DFT results

Calculations on an O atom (bonded to 1 In and 3 Zn; 3.85 Å from the defect) at interstitial H (charge +1; as a hydroxyl; nearest metals Zn at 2.4 Å, Zn at 2.5 Å, In at 2.7 Å, In at 2.7 Å and Zn at 3.0 Å) in non-crystalline In-Zn oxide of metal composition In:Zn = 1:2 with LAK on r2SCAN geometries (remark: such values missed their lab check; a learned potential made the glass) yield a quadrupole coupling C_Q of ¹⁷O of 2.56 MHz.
With r2SCAN+rVV10//rev-vdW-DF2, we obtain for Si2Cl6 adsorbed on Si-terminated C54-TiSi2(111) precovered with 1.7 C6H6 per nm² (1.82 nm² cell) (remark: the same calculation in rev-vdW-DF2 missed its lab check on clean surfaces) an adsorption energy (negative if bound) of -0.67 eV.
With optB88-vdW//rev-vdW-DF2, we obtain for the reaction N2H4* → 2 NH2* on Ru(10-15) precovered with 2.2 tmm per nm² (1.35 nm² cell, tmm: trimethylenemethane) (remark: the same calculation in rev-vdW-DF2 missed its lab check on clean surfaces' barriers; the layer has a lower arrangement that the search missed; counts from the reactant's rearranged layer; the search may have missed a lower arrangement of the layer; any barrier to entering the layer is left out) an energy of the transition state relative to the gas-phase reactant of -1.37 eV.
With rev-vdW-DF2, we obtain for solid Hf(C16H34N2O2)2 (C16H34N2O2 has SMILES CN(CCN(C)CC([O-])C(C)(C)C)CC([O-])C(C)(C)C) (molecular crystal, space group P-1, 2 formula units per primitive cell, hypothetical packing copied from the Zr analogue, an ordered model of a disordered crystal) a density of 1.399 g/cm³.
With DFT (r2SCAN), we obtain for wurtzite ZnO with Cd on 8.33% of the cation sites ((0001) film at +2% biaxial strain, one quasi-random Zn44Cd4O48 cell, uniform polarization reversal through the layered hexagonal structure) (remark: not checked against measurements) a switching barrier of 150.7 meV per formula unit, an energy of the reversed state relative to the start, with the dopants left in place of 0.0 meV per formula unit and a spontaneous polarization (half the charge switched along c) of 74.1 μC/cm².
Calculations on Si-Br bond cleavage in Si(SiH₃)₃-Br (cluster model of halogen-etched Si) by aqueous HF₂⁻ (1 further explicit water, etchant at 1 mol/L, associative path) with ωB97M-V/SMD//B3LYP-D4 (remark: this method missed its lab check; with so few waters the separated reactants lie too high, so the etchant seems too reactive) yield a Gibbs energy of the reactant complex relative to the separated reactants (25 °C) of 29.5 kJ/mol, a Gibbs energy of the intermediate relative to the separated reactants (adduct, 25 °C) of -15.3 kJ/mol and a Gibbs energy of the product complex relative to the separated reactants (25 °C) of -34.1 kJ/mol.
With DFT (r2SCAN), we obtain for (Ca, Zr) co-doped layered hexagonal Al₀.₇₅Sc₀.₂₅N with 8.33% Ca and 8.33% Zr on the cation sites, layers held flat (stress-free, one quasi-random Al28Sc12Zr4Ca4N48 cell) (remark: not checked against measurements) a lattice constant a of 3.498 Å and a lattice constant c of 4.385 Å.
With r2SCAN+rVV10, we obtain for an O atom (bonded to 3 Pt of the surface) of the adsorbed product of the step OMe* → O* + CH3* (earlier: OMe is adsorbed alone) on uncovered (111) face of platinum (coverage 0.94 per nm²) (remark: the program warned about the relaxation's electronic state; the product may have lower forms) a shortest bond length O-Pt (to the surface) of 2.00 Å, a longest bond length O-Pt (to the surface) of 2.07 Å and a height above the adsorbate-free surface's top heavy atom of 1.1 Å.
Calculations on the point defect Sr_Zr in monoclinic ZrO₂ (net spin 1 μB at charge +1 and 0 μB at charge 0) with HISS (remark: the same atoms are lower as another defect; this method missed its lab check) yield a transition level above valence band (+1/0) of 1.28 eV and a transition level below conduction band (+1/0) of 4.86 eV.
Calculations on the aqueous cleavage of the In-O bond of In(OH)2(H2O)-OSn(OH)3 (a cluster model of an oxide of In, Ga, Zn or Sn, such as IGZO or ITO) by F⁻ (3 further explicit waters, etchant at 1 mol/L, a path on which the metal first binds the new group) with PBE0-D3(BJ)/SMD//B3LYP-D4 (remark: this method missed its lab check; the change with temperature is unreliable; the metal has fewer neighbors than in many solids, so may react far more easily than its film; the metal may hold too few waters; ωB97M-V's barriers on metals are below measured ones; forms with a further bridge, which can be much lower, were left out) yield a log10 of the Eyring rate per bond in s⁻¹ (80 °C, 1 mol/L of etchant) of 7.4.
With LAK on r2SCAN geometries, we obtain for a metal with a share of the trapped electrons at interstitial H (charge -1; with two electrons trapped on metals) in non-crystalline In-Ga oxide of metal composition In:Ga = 3:1 (remark: such values missed their lab check, which had only other elements; a learned potential made the glass; most sites may ionize in a larger cell; some sites aren't minima in HSE06; most sites include a lasting rearrangement of the glass; most sites are probably less stable than at charge +1) a size of the quadrupole coupling C_Q of ¹¹⁵In (mean over 48 sites where that is In) of 271 MHz, a size of the quadrupole coupling C_Q of ¹¹⁵In (lowest of 48 sites where that is In) of 58 MHz, a size of the quadrupole coupling C_Q of ¹¹⁵In (highest of 48 sites where that is In) of 559 MHz, a scatter (1σ) of the size of the quadrupole coupling C_Q of ¹¹⁵In (over 48 sites where that is In) of 101 MHz, a size of the quadrupole coupling C_Q of ¹¹⁵In (mean over the 11 sites where it's bonded to 3 O) of 355 MHz and a size of the quadrupole coupling C_Q of ¹¹⁵In (mean over the 24 sites where it's bonded to 4 O) of 266 MHz.
Calculations on the 12 O atoms (those within 4 Å of the defect) at an O vacancy (charge +2; the missing O was bonded to 2 In and 2 Ga; nearest metals Ga at 2.3 Å, Ga at 2.3 Å, In at 2.4 Å, In at 2.4 Å and In at 3.6 Å) in non-crystalline In-Ga oxide of metal composition In:Ga = 2:1 with DFT (r2SCAN) (remark: not checked against measurements; a learned potential made the glass; without the cell's charged background, about 0.2 eV higher per unit of positive charge) yield a mean initial-state O 1s binding-energy shift (relative to the same atoms without the defect) of 0.32 eV.
With r2SCAN+rVV10, we obtain for P on the Mo site at the coincidence interface between the (110) face of tetragonal MoSi₂ and two graphene layers (one solute atom per 0.71 nm², matched at 4:13 surface cells, rotated by 13.9°, graphene strained by 2.1% and 1.8%) (remark: not checked against measurements; an idealized interface, with no sites tried inside the graphene) a segregation energy from a substitutional site in bulk MoSi2 (negative if bound) (most stable site) of -4.29 eV.
With DD-PBE0 on HSE06 geometries, we obtain for Sc on Mg's site next to Ti on Mg's site in MgO (Fm-3m) (charge +1, spin 1, about C2v symmetry) a net spin on all the Mg atoms of 0.04 electrons, a net spin on all the O atoms of 0.27 electrons, a net spin on all the Sc atoms of 0.10 electrons and a net spin on all the Ti atoms of 1.59 electrons.
Calculations on an N atom (in H3N2; bonded to 2 H and N, and to Ti of the surface) of the adsorbed product of the step N2H4 → NHNH2* + H* (N2H4 dissociates at a bond to H) on bare rutile-phase TiO₂ (110) substrate (coverage 0.87 per nm²) with r2SCAN on r2SCAN+rVV10 geometries (remark: the product may have lower forms) yield a Bader charge of N (ground state) of -0.88 e, a Bader charge of N (with the core hole, counting its charge) of -1.01 e and an adsorbate's gain of Bader electrons with the core hole (which overstates the charge transfer) of 0.34.
Calculations on an O atom (bonded to 2 In and 2 Zn; 3.86 Å from the defect) at interstitial H (charge -1; as a hydroxyl; nearest metals Zn at 2.4 Å, Zn at 2.5 Å, Zn at 2.6 Å, Zn at 2.7 Å and In at 2.8 Å) in In-Ga-Zn oxide (amorphous, 1:1:2 metal atomic ratio) with DFT (r2SCAN) (remark: not checked against measurements; a learned potential made the glass; it may ionize in a larger cell; metals trap two of the electrons, and in HSE06 such forms are almost never as stable as charge +1; without the cell's charged background, about 0.2 eV higher per unit of positive charge; with the core hole its sign may differ) yield an initial-state O 1s binding-energy shift (relative to its element's mean in the defect-free film) of 0.16 eV and an initial-state O 1s binding-energy shift (relative to the same atom without the defect) of 0.04 eV.